LiCa2NSe in P4/mmm, Ge substituting for N, 1 in 8; CAM-B3LYP; calculated maximum gap around the Fermi energy: 1.274 eV; calculated energy gap between occupied and unoccupied states: 0.000 eV; total magnetic moment per cell: 1 μB; largest on-site spin moment: 0.288 μB
Ca₃ZnO in R3̄m, F substituting for O, on 1 of 7 sublattice sites; PBEsol; density of states within about 0.4 eV of the Fermi energy: 0.632 states/eV per atom
La₅Pd₂Al in Fmmm, In substituting for Al, on 1 of 4 sublattice sites; HSE06; substitution energy: -0.5 eV
InSbSe in Pm, sheet, 2-layer stack; HSE06+D3; calculated minimum direct energy gap: 1.757 eV
Hf₂Pt₃Pd in P4mm, (110) surface plane, 4.8 Å slab; HSE12s (remark: doubtful: it includes the strain energy of another functional's geometry); surface energy per unit area: 1.6 J m⁻²
NaCaCrH₆ in F4̄3m; rMS-RPBEl; calculated maximum gap around the Fermi energy: 2.636 eV; calculated energy gap between occupied and unoccupied states: 2.636 eV
ScSb5Se6Te3 in Cm, sheet, 1 layer; r²SCAN+D3(BJ); E_f: -0.4 eV/atom
IrPt₂Sn₄ in R3̄m; HSE06 (remark: doubtful: it includes the strain energy of another functional's geometry); E_f: -0.5 eV/atom
V3Cu2 in I4/mmm; HISS; density of states within about 0.4 eV of the Fermi energy: 0.479 states/eV per atom
In5Sn in R32, neutral In vacancy (next to 9 In and 3 Sn), 24-atom cell; OFR2 (remark: doubtful); density of states within about 0.4 eV of the Fermi energy: 0.547 states/eV per atom
Sc3Zn2Ga in P4/mmm, neutral H interstitial, 24-atom cell, from the pure elements; BEEF-vdW (remark: doubtful: it includes the strain energy of another functional's geometry); defect formation enthalpy ΔHf: 0.0 eV
NiAuSn4 in P4/mmm, (101) surface, 3.7 Å film; BEEF-vdW; density of states within about 0.2 eV of the Fermi energy: 0.659 states/eV per atom
Ca2MgZn3 in P63/mmc, neutral Zn-on-Ca antisite, 36-atom cell, from the pure elements; r²SCAN+D3(BJ)-ATM; defect formation enthalpy ΔHf: 0.8 eV
FrTl2Cl3 in I4/mmm; HSE06; volume per atom: 39 Å³ per atom
BaMg₂S₃ in Immm; HSE06; a-axis lattice constant: 4.092 angstrom; b-axis lattice constant: 5.203 angstrom; c: 12.98 angstrom
PtPd₈As₂ in P1̄, neutral Pd vacancy (next to 3 As, 8 Pd and 2 Pt), calculated in a cell of 33 atoms; SOGGA; density of states within about 0.4 eV of the Fermi energy: 0.718 states/eV per atom
TaCuGe₂ in P4/nmm, neutral Ge vacancy (next to 4 Cu and 4 Ta), calculated in a cell of 32 atoms; r²SCAN; average outward displacement of the defect's nearest neighbors: -0.059 angstrom; maximum displacement of a host atom from its unrelaxed position: 0.193 angstrom
La₂AgSi in P2₁/m, neutral Ag vacancy, 32-atom cell, chemical potentials of the pure elements; r²SCAN; defect formation enthalpy ΔHf: 0.8 eV
Ti₆MoFe in Fmmm; PET-OMat-S (machine-learned potential); volume per atom: 16 Å³ per atom
YRhPdZn in F-43m, (110) surface, 11.4 Å film; r²SCAN+D3(BJ)-ATM; E_vac − EF: 3.6 eV
Sn4Se3SC4N4F4 in Pm; r²SCAN+rVV10; conduction-band effective mass: 1.65 m_0
In₂Au₂Sn₃ in I4mm, Hg substituting for In (12-fold site), on 1 of 10 sublattice sites; PBEsol; a-axis lattice constant: 3.272 angstrom; c: 30.05 angstrom; average distance from the impurity site to the 12 nearest atoms: 3.351 angstrom; relative change in volume per atom: -0.436 %
SnSiO₄ in Cmmm, (010) surface plane, 6.4 Å slab; PBEsol; CBM depth below vacuum: 5.9 eV
Ag₂PdCoF₆ in P1̄; PBEsol (remark: without LO-TO splitting); top zone-centre optical mode: 523 cm-1
HfMo₂Ga₂ in P4/mbm, (100) surface plane, 10.3 Å slab; r²SCAN; surface energy per unit area: 2.7 J m⁻²
In₃GaN₄ in P3m1, C substituting for N (site 2 of 4), on 1 of 16 sublattice sites; MACE-MPA-0+D3(BJ) (machine-learned potential); substitution energy: 2.0 eV
ScNbO₄ (scandium orthoniobate) in C2/c, (010) surface plane, 15.7 Å slab; GAM (remark: doubtful: the cells may differ in a second way, such as a distortion that only some of them made, so their differences needn't come from the stated change); CBM depth below vacuum: 3.2 eV
Hf₂TiS₆, neutral S vacancy in a sheet, 36-atom cell, chemical potentials of the pure elements; HSE06 (remark: doubtful: it includes the strain energy of another functional's geometry); defect formation enthalpy ΔHf: 2.4 eV
CoFe₃PtNi₃ in Cm; r²SCAN; density of states within about 0.4 eV of the Fermi energy: 0.783 states/eV per atom; DOS spin polarization near EF: -63.54 %; largest on-site spin moment: 3.056 μB
PdCuIn₄ in I422; PET-OMAD-S (machine-learned potential); volume per atom: 20 Å³ per atom
NbWRu₂O₈ in Pmmm, neutral O vacancy (next to 2 Ru and 1 W), calculated in a cell of 36 atoms; r²SCAN; average outward displacement of the defect's nearest neighbors: 0.020 angstrom; maximum displacement of a host atom from its unrelaxed position: 0.176 angstrom
Ti₄IrRh in P4/mmm, (101) surface plane, 11.6 Å slab; r²SCAN; E_vac − EF: 3.3 eV